DFT results

1. monoclinic P21/c HfO<sub>2</sub>, polar-phase (101) in-plane lattice, ε<sub>∥</sub> = 0%, this phase in its lowest-energy epitaxial orientation: HSE06 on r²SCAN+rVV10 geometries (remark: not checked against measurements; the monoclinic phase is strongly distorted) energy above the polar Pca2_1 film 25.4 meV per formula unit